DFT (r2SCAN) predicts that hexagonal B2 Co3 Y1 (space group P6/mmm, no. 191) has a mean spins with what they induce (Co) of 0.42 μB. DFT (r2SCAN) gives Gd-155 Moessbauer spectrometry of cubic gadolinium pyrogermanate an isomer shift against a source in SmPd3 (Gd) of 0.52 mm/s, a quadrupole coupling (Gd) of -11.41 mm/s, a field gradient Vzz (Gd) of -25.9 ×10²¹ V/m² and a field gradient's asymmetry (Gd) of 0.00. DFT (r2SCAN) predicts that Hf2TaZn (space group P4/mmm) (remark: metallic, and in good metals electrons carry most of the heat) has a bulk over shear modulus of 3.04, a longitudinal sound speed of 3.81 km/s, a transverse sound speed of 1.82 km/s, a mean sound speed of 2.05 km/s, a Debye temperature of 228 K and a minimum lattice thermal conductivity of 0.58 W/(m K). r²SCAN shifted to the HSE06 gap predicts that tetragonal Cu2 Hf1 S4 Zn1 (space group I-42m, no. 121) has a refractive index at 589 nm (across c) of 2.79 and a refractive index at 589 nm (along c) of 2.89. r²SCAN+U predicts that cebaite-(Ce) (Ba3Ce2(CO3)5F2) has a nearest neighbours (C–O) of 1.28 Å, a nearest neighbours (Ce–F) of 2.37 Å and a nearest neighbours (Ba–O) of 2.68 Å. DFT (r2SCAN) gives orthorhombic Ru1 Sc2 Zr1 (space group Immm, no. 71) a quadrupole coupling size (Zr) of 23.6 MHz, a highest NQR line (Zr) of 6.48 MHz, a field gradient Vzz (Ru) of -6.58 ×10²¹ V/m², a field gradient's asymmetry (Ru) of 0.95, a quadrupole coupling size (Ru) of 73.2 MHz and a highest NQR line (Ru) of 19.5 MHz. r²SCAN+rVV10 predicts that monoclinic Np1 S4 Sn1 Tl2 (space group P2/m, no. 10) has a distance to the next valence band of its spin of 0.68 eV. DFT (r2SCAN) gives monoclinic Cu3 Pd4 Sb2 (space group C2/m, no. 12) an elastic constant (C46) of 0.8 GPa. r²SCAN+rVV10 gives Rb2Ag2PdCl6 (space group C2/m) a mean electron mass of 3.70 m_e. DFT (r2SCAN) gives SrPd2Al8 (space group C2/m) an elastic constant (C44) of 64.0 GPa, an elastic constant (C55) of 48.9 GPa, an elastic constant (C66) of 45.1 GPa, an elastic constant (C15) of 7.3 GPa, an elastic constant (C25) of -16.8 GPa and an elastic constant (C35) of -1.8 GPa. DFT (r2SCAN) predicts that monoclinic zinc arsenate (space group P2_1/c, no. 14) has an elastic constant (C11) of 171 GPa, an elastic constant (C12) of 71.1 GPa, an elastic constant (C13) of 92.1 GPa, an elastic constant (C22) of 129 GPa, an elastic constant (C23) of 85.4 GPa and an elastic constant (C33) of 137 GPa. DFT (r2SCAN) gives Ti4CrIn3 (space group P4/mmm) an absorption of a small sphere in water (400 to 700 nm) of 12 μm²/μm³ and an absorption of a small sphere in water (700 to 1350 nm) of 4.5 μm²/μm³. DFT (r2SCAN) predicts that Cu6GaO8 (space group Fm-3m) has a reflectance (450 nm) of 26 %, a reflectance (550 nm) of 21 %, a reflectance (633 nm) of 17 % and a reflectance (650 nm) of 19 %. DFT (r2SCAN) predicts that BaYZn2 (space group P4/mmm) has a field gradient Vzz (Ba) of -10.8 ×10²¹ V/m², a field gradient's asymmetry (Ba) of 0.00, a quadrupole coupling size (Ba) of 61.4 MHz, a highest NQR line (Ba) of 30.7 MHz, a field gradient Vzz (Y) of 7.51 ×10²¹ V/m² and a field gradient's asymmetry (Y) of 0.00. DFT (r2SCAN) predicts that rhombohedral Ga4 Ni3 Rh1 (space group R3, no. 146) has an electrons per atom (filled shells, Ga 4p) of 2.3 and a band centre from the Fermi level (filled shells, Ga 4p) of -4.16 eV. r²SCAN+rVV10 gives Cs2SnSbH (space group P21/m) a mean electron mass of 0.25 m_e.